First-principles data

Experiment gives TaAl3 (phase not stated) a work function of 3 eV (1500 K, approximate).
Task: estimate the r2SCAN+rVV10 result for the (112) D022 tantalum trialuminide surface.
Answer: workfunction 4.43 eV

Q: What does PBE give for the (10-12) NiAs-type scandium monotelluride surface (P63/mmc, No. 194)?
A: The workfunction is 3.28 eV.